| Compound | Space group | Case | Functional | Remark | Result |
|---|---|---|---|---|---|
| L10 NiFe | - | - | DFT (PBEsol) | without LO-TO splitting | top optical phonon 300 cm⁻¹ |
| CuSe2NbO7 | Cmcm | - | PBE+D3(BJ) | doubtful: the gap is so narrow that the bands may be inverted | hole mass (harmonic mean over directions) 2.275 m_e |
| Ge4Si3C3 | R3m | - | DFT (r2SCAN) | - | density of states within about 0.2 eV of the Fermi level 0.233 states/eV per atom |
| TiNbCu₄ | F4̄3m, #216 | +3% equibiaxial strain in (001), other strain components zero | DFT (LDA) | - | theoretical band gap 0.00 eV |
| Cr₃SnO₈ | C2/m, #12 | - | MACE-MPA-0 (machine-learned potential) | without LO-TO splitting | top optical phonon 616 cm⁻¹ |
| InAlPSb | R3m, #160 | (0001) in-plane biaxial strain of +1% | SevenNet-l3i5 (machine-learned potential) | - | volume 28.9 Å³ per atom |
| ZrP₂S₆ | Fdd2, #43 | - | DFT (PBEsol) | - | mean electron mass 1.74 electron masses |
| alpha-NaFeO2 | R-3m | - | DFT (PBEsol) | not the ground state | mean Fermi velocity 1.053 10⁵ m/s; spin polarisation near the Fermi level 7.03 %; energy relative to the P41212 structure -27.72 meV/atom |
| PbMg₄SeTe₄ | R3m, #160 | - | DFT (r2SCAN) | - | density 4.322 g/cm³; mean distance to the nearest neighbour 2.760 Å; lattice constant a 4.510 Å; lattice constant c 58.49 Å; mean distance from the Mg site to its 4 nearest neighbours 2.753 Å |
| Ba₂NiB₆O₁₂ | R3̄, #148 | - | rev-vdW-DF2 | doubtful | hole mass (harmonic mean over directions) 6.293 m_e |
| L12 ScIr3 | Pm-3m | - | DFT (PBEsol) | - | lowest optical phonon at the zone centre (negative if imaginary) 130.6 cm⁻¹ |
| Ge₅Si₃ | P3m1, #156 | -0.5% uniaxial strain parallel to [112̄0] | GFN1-xTB (tight binding) | - | energy relative to the unstrained cell 0.196 meV/atom; uniaxial stress, positive in tension -0.531 GPa |